Calculated properties

Task: estimate the MACE-MPA-0 (machine-learned potential) result for B4P2AsSb in Pmm2 (+2% uniaxial strain along [001]).
Answer: ΔE vs. the undeformed cell 2.331 meV atom⁻¹ and uniaxial stress σ (positive in tension) 2.771 GPa

Q: What does EAM (force field) give for Al4MoTi in F222?
A: The mean atomic volume is 17.1 Å³ per atom.

Q: What does rev-vdW-DF2 give for TaSnPtS6 in P3m1 (-1% uniaxial strain along [1-100])?
A: The mean ε_trans is 0.322 %.

Task: estimate the DFT-r2SCAN result for a sheet of CdSe.
Answer: frequency of the lowest Γ-point optical mode (negative values denote imaginary frequencies) 26.20 cm-1

Task: estimate the MACE-MPA-0 (machine-learned potential) result for AlAsGaSb in Pmm2 (on the lattice of GaAlPSb).
Answer: frequency of the lowest Γ-point optical mode (negative values denote imaginary frequencies) 63.46 cm-1

Q: What does DFT-PBEsol give for CdHg3S3Te in Pmm2?
A: The D(E) averaged from about 0.2 eV below to about 0.2 eV above E_F is 0.403 states/eV per atom.

Task: estimate the HSE06@PBE result for Ba2HfO6Zr in Fm-3m (-3% biaxial strain in the (001) plane).
Answer: computed minimum direct energy gap 5.153 eV

Task: estimate the DFT (LDA) result for AsMo in P63/mmc.
Answer: D(E) averaged from about 0.2 eV below to about 0.2 eV above E_F 0.495 states/eV per atom